An atomically thin sheet of Sn2SeTe was studied in rev-vdW-DF2, where its harmonic average of the effective mass of holes over crystal directions equals 0.095 mₑ. GeC2P4 (Pn-3m) was studied in r2SCAN, where its theoretical band gap equals 0.00 eV.